Calculated properties

r2SCAN+rVV10 gives substitutional cobalt on the zinc site (Co_Zn) (site 2 of 3) in alpha-Zn₃P₂ in #137 (site fraction 1/24) a net spin magnetisation per cell of 3 Bohr magnetons and a maximum spin magnetic moment on a single atom of 2.081 Bohr magnetons.

DFT (PBEsol) gives a neutral missing cadmium atom (v_Cd) (site 4 of 4) in ZnCd₂MgO₄ in #8 (32-site supercell) a net spin magnetisation per cell of 2 Bohr magnetons and a maximum spin magnetic moment on a single atom of 0.334 Bohr magnetons.

HSEsol predicts that substitutional bismuth on the nickel site (Bi_Ni) (site 1 of 2) in Ni₄BaO₈ in #166 (doped with 25% bismuth) has a net spin magnetisation per cell of 3 Bohr magnetons and a maximum spin magnetic moment on a single atom of 0.896 Bohr magnetons.

BEEF-vdW gives a neutral Cu interstitial in MnAt2 in C2/m (36-atom cell) (remark: doubtful) a net spin magnetisation per cell of 0.004 Bohr magnetons and a maximum spin magnetic moment on a single atom of 4.360 Bohr magnetons.

DFT (PBEsol) predicts that substitutional cadmium on the lithium site (Cd_Li) in layered RhLiO₂ (site fraction 1/13) (remark: doubtful: the moment doesn't fit the electron count, so bands are partly filled on this k-mesh) has a net spin magnetisation per cell of 0.792 Bohr magnetons and a maximum spin magnetic moment on a single atom of 0.056 Bohr magnetons.

LAK predicts that substitutional phosphorus on the sulfur site (P_S) (site 1 of 2) in TaS₂H in #160 (site fraction 1/14) has a net spin magnetisation per cell of 1 Bohr magnetons and a maximum spin magnetic moment on a single atom of 0.269 Bohr magnetons.

PBEsol+SOC gives substitutional arsenic on the magnesium site (As_Mg) in Al₂MgO₄ in #141 (site fraction 1/4) a net spin magnetisation per cell of 0.999 Bohr magnetons, a maximum spin magnetic moment on a single atom of 0.385 Bohr magnetons and a maximum absolute local orbital moment of 0.018 Bohr magnetons.

DFT (LDA) predicts that a neutral missing nitrogen atom (v_N) (next to 1 Al and 3 Ga) in Al₃Ga₄N₃P₄ in #8 (42-site supercell) (remark: doubtful) has a net spin magnetisation per cell of 0.001 Bohr magnetons and a maximum spin magnetic moment on a single atom of 0.000 Bohr magnetons.

HISS predicts that a neutral missing yttrium atom (v_Y) in FeYGe₂ in #166 (32-site supercell) (remark: not the ground state; doubtful) has a net spin magnetisation per cell of 22.26 Bohr magnetons.

SCAN+rVV10 predicts that a neutral missing aluminum atom (v_Al) (site 1 of 2) in Al₄Ga₂P₃Sb₃ in #115 (24-site supercell) (remark: doubtful: the moment doesn't fit the electron count, so bands are partly filled on this k-mesh) has a net spin magnetisation per cell of 0.704 Bohr magnetons and a maximum spin magnetic moment on a single atom of 0.074 Bohr magnetons.

DFT (PBEsol) gives substitutional silicon on the oxygen site (Si_O) (next to 1 Sn) in K2NiF4-type SnBa₂O₄ (site fraction 1/20) a net spin magnetisation per cell of 2 Bohr magnetons and a maximum spin magnetic moment on a single atom of 0.716 Bohr magnetons.

r2SCAN+rVV10 gives substitutional tungsten on the tantalum site (W_Ta) in TaK₃Se₂Po₂ in #42 (site fraction 1/4) a net spin magnetisation per cell of 1 Bohr magnetons and a maximum spin magnetic moment on a single atom of 0.606 Bohr magnetons.